Task: estimate the r²SCAN result for cryolite-type F6LuNa3.
Answer: volume 14 Å³/atom

Q: What does r²SCAN+U give for Li2CaMnF6 (lithium calcium manganese fluoride) [R3]?
A: The volume is 11 Å³/atom.

Q: What does r²SCAN+rVV10 give for AgMo3Te3 (silver molybdenum telluride) [P6_3/m]?
A: The volume is 25 Å³/atom.

Q: What does r²SCAN give for YPt5 intermetallic [P6/mmm]?
A: The volume is 18 Å³/atom.

Task: estimate the r²SCAN+rVV10 result for RbNaO (rubidium sodium oxide) [P-62m].
Answer: volume 18 Å³/atom

Task: estimate the r²SCAN+U result for KNaNiO3 (potassium sodium nickel oxide) [C2/c] (non-spin-polarized).
Answer: volume 13 Å³/atom

Task: estimate the r²SCAN result for LuAg2 intermetallic [P6_222].
Answer: volume 21 Å³/atom

Task: estimate the r²SCAN result for BiFeS (bismuth iron sulfide) [P2_1/c] (non-spin-polarized).
Answer: volume 18 Å³/atom